## orthorhombic Mg6CuSn in Amm2, orthorhombic
PBE results
maximum distance from Cu to its first-shell neighbors: 3.588 Å

## orthorhombic CuGe2N3 in Cmc21, orthorhombic, -1.6% equibiaxial strain in (001)
PBE results
maximum distance from Cu to its first-shell neighbors: 2.141 Å
strain perpendicular to the (001) plane: 0.921 %

## monoclinic Cu3PS4 in Pm, monoclinic, -0.8% equibiaxial strain in (001)
r²SCAN results
maximum distance from Cu to its first-shell neighbors: 2.348 Å
strain perpendicular to the (001) plane: 0.735 %

## orthorhombic Pt2NiAg2Cu7 in Pmmm, orthorhombic, -2.4% equibiaxial strain in (001)
PBEsol results
maximum distance from Cu to its first-shell neighbors: 2.766 Å
strain perpendicular to the (001) plane: 3.313 %

## orthorhombic Cu3CSe in Pmmm, orthorhombic
PBE results
maximum distance from Cu to its first-shell neighbors: 2.004 Å

## orthorhombic NaLiCu2Se2 in Immm, orthorhombic
PBEsol results
maximum distance from Cu to its first-shell neighbors: 2.258 Å

## orthorhombic RuCuAl2 in Amm2, orthorhombic, -2% equibiaxial strain in (001)
PBEsol results
maximum distance from Cu to its first-shell neighbors: 3.111 Å
strain perpendicular to the (001) plane: 2.641 %

## Ni2Cu3 in C2/m, -3% biaxial strain in the (001) plane
r²SCAN results
maximum distance from Cu to its first-shell neighbors: 2.576 Å
strain perpendicular to the (001) plane: 3.501 %